| Formula | Symmetry | System | Theory | Result |
|---|---|---|---|---|
| Sc4AlInN6 | Pmmn | (010) surface, 14.2 Å film | optB88-vdW | electron affinity 3.11 eV |
| Al2PSb | P-4m2 | Cd substituting for Al, 1 in 16 | GGA-PBE | a-axis lattice constant 4.120 Å; lattice parameter c 5.972 Å; average bond length at the dopant site (4 nearest neighbors) 2.683 Å; relative change in volume per atom 0.830 % |